Simulation summary

As measured, In0.5Al0.5N (alloy, wurtzite, P63mc) has an optical gap of 2.56 eV (film, sputtered on sapphire, degenerate n-type 10^20-10^21 cm-3, Burstein-Moss shifted). When ordered In<sub>0.5</sub>Al<sub>0.5</sub>N (P3m1) (under uniaxial strain of +2% in the [0001] direction, other dimensions fixed) is calculated with GW (G0W0 from PBE), the calculated energy gap is 1.51 eV. We ran HSE06@PBE on ordered Ba<sub>0.5</sub>Sr<sub>0.5</sub>ZrO<sub>3</sub> (P4/mmm) and found that its calculated energy gap is 5.13 eV.